compound  symmetry  case  functional  remark  result
gaseous W(tBu)Cl5  -  name: (tert-butyl)pentachlorotungsten  binary-encounter-Bethe (BEB) theory on G0W0 levels//ωB97X-D3(BJ)  not checked against measurements  electron-impact total ionization cross section (TICS) at 10 eV 0.0521 Å²; electron-impact total ionization cross section (TICS) at 12 eV 1.01 Å²; electron-impact total ionization cross section (TICS) at 15 eV 5.12 Å²; electron-impact total ionization cross section (TICS) at 20 eV 13.5 Å²; electron-impact total ionization cross section (TICS) at 30 eV 24.7 Å²; electron-impact total ionization cross section (TICS) at 50 eV 33.2 Å²
IrF6* → IrF5* + F* on Ir(211) precovered with 7.3 CO/nm²  -  slab area 1.09 × 10⁻¹⁴ cm² per cell  RPBE//rev-vdW-DF2  the layer has a lower arrangement that the search missed; the barrier may be too high, as the path starts above the reactants' lowest state; the layer rearranges into a higher form than its reference, and a lower one may exist  reaction barrier measured from the adsorbed reactant 0.91 eV
amorphous GaZnO_x (Ga/Zn = 1/1)  -  hydroxyl's O at interstitial H (charge +1)  r²SCAN with a full core hole  such values missed their lab check; a learned potential made the glass; some sites include a lasting rearrangement of the glass  O K-edge XAS center-of-mass shift vs. the same atom with no defect (avg. of the 9 sites with 1 O–Ga and 2 O–Zn bonds) 0.84 eV; O K-edge NEXAFS centroid shift from the defect-free reference at the same atom, averaged over 5 sites with 3 Zn nearest neighbors 0.85 eV
clean InN(0001)-(2×2) surface with In adatoms  -  reaction C3H8(g) → CH(CH3)2* + H* (dissociative adsorption; CH(CH3)2 goes to the In adatom and H to the In rest atom) at an adatom and the nearest rest atom (bare In and bare In), slab model with a 1.30 nm² lateral cell  rev-vdW-DF2//r²SCAN+rVV10  not checked against measurements; its electronic state is in doubt  reaction energy from separated reactants to product 0.06 eV
amorphous HfO2 film with Ti3AlC(001) top and bottom electrodes  -  added O atom (bonded to 6 Ti at 2.06 to 2.15 Å; 2.0 Å into the electrode from the electrode's outer plane) at O on C's site (2.0 Å into the electrode from the electrode's outer plane) in a stack  PBEsol ΔSCF on r²SCAN geometries  atoms' shifts narrowly missed their lab check; one small model of the interface; the stack's own moments are left out  Fermi-level-referenced O 1s binding energy (calibrated with one measured line) 532.44 eV
tetragonal P42/nmc ZrO2  -  on a (011) polar-phase template at -1% epitaxial strain, each phase in its own minimum-energy orientation  HSE06 on r²SCAN+rVV10 geometries  not checked against measurements  HOMO offset relative to the polar Pca2_1 film, with levels aligned at the anions -0.18 eV; ΔE_CBM vs polar Pca21 film (anion alignment) -0.03 eV
clean monoclinic HfO2(001) slab  -  O atom (bonded to Ru, and to 2 Hf of the surface; one of 2 alike) of intact adsorbed RuO4, coverage 0.95 × 10¹⁴ cm⁻²  r²SCAN ΔSCF on r²SCAN+rVV10 geometries  its lab check passed, but had no case like this; the surface is metastable, as it has a lower form; a bond of the surface opens  O 1s binding energy (referenced to the vacuum level of the adsorbate-free surface, calibrated to one measured line) 536.49 eV; O 1s binding energy shift relative to the substrate peak 0.44 eV; initial-state term of ΔE_B(O 1s) relative to the substrate line 0.73 eV; final-state contribution to the O 1s core-level shift relative to the substrate peak -0.29 eV
cubic boron nitride  F-43m  substitutional Mn impurity at the B site, μ_tot(q = +2) = 2 μB, μ_tot(q = +1) = 1 μB  DD-r²SCAN  -  mass-weighted lattice relaxation ΔQ between the +2 and +1 charge states 0.39 amu^½ Å; max. atomic displacement, +2/+1 0.03 angstrom